Calculated properties

Crystal & Theory & Remark & Adsorption energy from the free atom (negative if bound) [eV] \\
\hline
single Zr adatom on one-layer MoTe$_2$ & DFT-PBEsol & the same calculation in r2SCAN+rVV10 missed its lab check on metal adatoms; a closer site of lower spin may have been missed & -2.781 \\
lone Co adatom on the W-alloyed Ta(110) surface, with W in 25% of top-layer sites & r2SCAN+rVV10 & this method missed its lab check on metal adatoms; functionals disagree on its spin; the added element's arrangement is assumed & -4.740 \\
one Mo atom coadsorbed with 0.25 monolayer of I on Pt(111) & DFT-PBEsol & the same calculation in r2SCAN+rVV10 missed its lab check on metal adatoms; functionals disagree on its spin; the added element's arrangement is assumed & -6.302 \\
one Mo atom coadsorbed with 0.25 monolayer of I on Cu(111) & DFT-PBEsol & the same calculation in r2SCAN+rVV10 missed its lab check on metal adatoms; the adatom is only metastable, as it can enter the surface; the adatom is metastable, as it's lower once it enters or rearranges the surface; the added element's arrangement is assumed & -4.186 \\
Y adatom on Rh(100) & RPBE & the same calculation in r2SCAN+rVV10 missed its lab check on metal adatoms & -6.063 \\
lone Co adatom on the Pd-alloyed Mo(110) surface, with Pd in 25% of top-layer sites & RPBE & the same calculation in r2SCAN+rVV10 missed its lab check on metal adatoms; functionals disagree on its spin; the added element's arrangement is assumed & -3.856 \\